Simulation summary

Na2Ni3O5 [P-1], start: HSE06
functional: spin-polarised G0W0@HSE06
separation between the conduction band edge and the lowest unoccupied d level in G₀W₀ starting from HSE06: 0.00 eV

Ba2MnTiO5 [Ima2], start: HSE06
functional: spin-polarised G0W0@HSE06
separation between the conduction band edge and the lowest unoccupied d level in G₀W₀ starting from HSE06: 0.19 eV

FeGa2O4 [Imma], start: HSE06
functional: spin-polarised G0W0@HSE06
separation between the conduction band edge and the lowest unoccupied d level in G₀W₀ starting from HSE06: 2.92 eV

CdNi2O4 [I41/amd], start: HSE06
functional: spin-polarised G0W0@HSE06
separation between the conduction band edge and the lowest unoccupied d level in G₀W₀ starting from HSE06: 0.00 eV